trigonal W$_2$C (tungsten semicarbide) (P$\bar{3}$1m), Ta$_{i}$ diffusion by DFT (r2SCAN) (remark: not checked against measurements) → diffusion barrier along [001] 1.86 eV, migration barrier in all three dimensions 1.99 eV, transition-state solution energy of Ta, highest saddle, vs. elemental bulk Ta 7.13 eV, ΔE (true interstitial − most stable form, on a host atom's site) 0.84 eV, interstitial migration energy E$_m$ along a path that never takes a substitutional site 1.16 eV
hexagonal WC (tungsten monocarbide) (P$\bar{6}$m2), Ti$_{i}$ diffusion by PBEsol on r2SCAN geometries (remark: not checked against measurements) → barrier to migration parallel to the (001) plane 1.71 eV, upper bound on the 3D migration barrier 2.98 eV, transition-state solution energy of Ti, highest saddle, vs. elemental bulk Ti 10.90 eV
substitutional Cu–V_Al pair diffusion along the Σ3 (112)[1$\bar{1}$0] symmetric tilt grain boundary in CsCl-type RhAl by DFT (r2SCAN) (remark: not checked against measurements) → migration energy barrier in the [1$\bar{1}$0] direction 2.35 eV, migration energy barrier in the [11$\bar{1}$] direction 2.99 eV, lowest-direction migration energy relative to bulk -0.13 eV, migration barrier in the easiest direction minus the bulk's, plus the segregation energy 0.12 eV
cubic TiC (titanium monocarbide) (Fm$\bar{3}$m), Os diffusion via vacancies, replacing titanium, with a titanium-site vacancy as its partner by DFT (r2SCAN) (remark: not checked against measurements; a lower path may be missing; activation energies built on it missed their lab check) → migration barrier in all three dimensions 6.23 eV, maximum saddle-point energy of the dopant-moving jumps, with the lowest dopant–vacancy pair as zero 6.23 eV
hexagonal TaN (tantalum mononitride) (P$\bar{6}$2m), Zn diffusion via vacancies, replacing tantalum, with a tantalum-site vacancy as its partner by RPBE on r2SCAN geometries (remark: not checked against measurements; activation energies built on it missed their lab check) → barrier to migration parallel to the (001) plane 3.53 eV, upper bound on the 3D migration barrier 4.55 eV, maximum saddle-point energy of the dopant-moving jumps, with the lowest dopant–vacancy pair as zero 3.47 eV
hexagonal MoP (molybdenum monophosphide) (P$\bar{6}$m2), Cr diffusion via vacancies, replacing molybdenum, with a molybdenum-site vacancy as its partner by DFT (r2SCAN) (remark: not checked against measurements; activation energies built on it missed their lab check) → barrier to migration parallel to the (001) plane 3.89 eV, upper bound on the 3D migration barrier 5.30 eV, maximum saddle-point energy of the dopant-moving jumps, with the lowest dopant–vacancy pair as zero 1.87 eV
diffusion of the pair of substitutional Sn and a vacancy on Si sites along the (114)[1-10] symmetric tilt grain boundary in C11b MoSi2 by DFT (r2SCAN) (remark: not checked against measurements) → migration energy barrier in the [1$\bar{1}$0] direction 3.19 eV, migration energy barrier in the [22$\bar{1}$] direction 4.04 eV, lowest-direction migration energy relative to bulk 2.34 eV
hexagonal Re (rhenium) (P6$_3$/mmc), Zr diffusion via vacancies, replacing rhenium, with a rhenium-site vacancy as its partner by optB86b-vdW on r2SCAN geometries (remark: not checked against measurements) → barrier to migration parallel to the (001) plane 1.76 eV, upper bound on the 3D migration barrier 1.83 eV, maximum saddle-point energy of the dopant-moving jumps, with the lowest dopant–vacancy pair as zero 1.76 eV, E$_b$(solute–vacancy), with E$_b$ > 0 for attraction 0.64 eV
Nb adatom on NbSi$_2$(10$\bar{1}$2) (C40 structure, Si-terminated), ideal bulk truncation, energetically most favorable termination by RPBE (remark: the same calculation in r2SCAN missed its lab check on pure metals' adatoms; its lowest form is Nb on Si's site plus Si adatom; a lower path may exist; uses lower magnetic states in which it wasn't relaxed; this ideal face wouldn't be stable in equilibrium) → activation energy for migration along [010] 1.36 eV, E$_a$ of diffusion ∥ [010], formation energy included, stoichiometric crystal at 300 °C 2.66 eV, relative saddle energy (path ∥ [010], unreconstructed defect taken as zero) 1.25 eV, migration energy barrier transverse to [010] 2.40 eV, sum of formation and migration energies for diffusion across [010], stoichiometric composition at 300 °C 3.71 eV, relative saddle energy (path ⊥ [010], unreconstructed defect taken as zero) 2.29 eV
diffusion of the pair of substitutional P and a vacancy on Ti sites in bulk C54 TiSi2 by DFT-PBEsol (remark: not checked against measurements; the defect's lowest form includes an antisite, and might come apart; a path might leave an antisite behind) → E$_{mig}$ 2.65 eV
cubic RuAl (ruthenium monoaluminide) (Pm$\bar{3}$m), Nb diffusion via vacancies, starting from Nb_Ru + V_Ru, lowest-energy pair with Nb moved to the Al site by PBEsol on r2SCAN geometries (remark: not checked against measurements; an upper bound; activation energies built on it missed their lab check) → migration barrier in all three dimensions 2.84 eV, maximum saddle-point energy of the dopant-moving jumps, with the lowest dopant–vacancy pair as zero 1.89 eV
diffusion of the interstitial C along the coincidence interface of IrAl(110) with O-terminated α-quartz SiO2(0001), periodic interface cell with 10:6 surface cells, 0° between the lattices, SiO$_2$ strain 1.4% × -0.6% by DFT-PBEsol (remark: the same calculation in r2SCAN missed its lab check; an idealized interface) → migration energy barrier in the [001] direction 2.59 eV, migration energy barrier in the [1$\bar{1}$0] direction 2.27 eV, lowest-direction migration energy relative to bulk 2.05 eV, migration barrier in the easiest direction minus the bulk's, plus the segregation energy -2.57 eV